A Zn atom (neighbours O at 1.90, 1.92, 2.02 and 2.41 Å; nearest metal In at 3.01 Å; 2.5 Å from the defect) at an O vacancy (charge +2; the missing O was bonded to 2 In and 1 Zn; nearest metals In at 2.2 Å, Zn at 2.5 Å, Ga at 2.9 Å, In at 3.4 Å and Zn at 3.5 Å) in non-crystalline InGaZnO4 formed by cooling at 3 kelvin per picosecond was studied in LAK ΔSCF on r2SCAN geometries (remark: not checked against measurements; a learned potential made the glass; without the cell's charged background, about 0.2 eV higher per unit of positive charge), where its ΔE_B(Zn 2p) with respect to the pristine-film Zn average equals 0.79 eV.